First-principles data

At the DFT-PBEsol level, ScSi2NbO8 (space group I-4) shows an enthalpy of formation of -2.93 eV/atom.
At the r2SCAN+D4 level, RbAcTe2 (space group P63/mmc) shows an enthalpy of formation of -1.76 eV/atom.